First-principles data

crystal; space group; theory; me* along a [m₀]; me* along c [m₀]; electron effective mass along [010] [m₀]
Tl4CrI6; No. 66; r2SCAN+U+rVV10; 3.4; 5.1; 12